formula & system & theory & remark & zero-point energy correction to the transition-state energy relative to the free gas and the empty glass [eV] \\
\hline
amorphous Ta2O5 & reaction Ta-O + HCl → Ta-Cl + H-O of one molecule with one Ta-O bond, at one 1.89 Å bond picked for a low transition state, with the attacked Ta bonded to 5 O, and the leaving O to 2 Ta at an angle of 160° to the bond & r2SCAN+rVV10 & a learned potential made the glass; rough, as the saddle's unstable mode wasn't resolved; the attacked bond doesn't fully break; a higher saddle may lie on the way & 0.01 \\